NO on Ir(111) with one fcc-hollow O per four surface Ir atoms in a (2×2) arrangement, non-dissociative adsorption, θ = 0.98 nm⁻² by rev-vdW-DF2 => shortest bond from adsorbate N to surface Ir 1.77 Å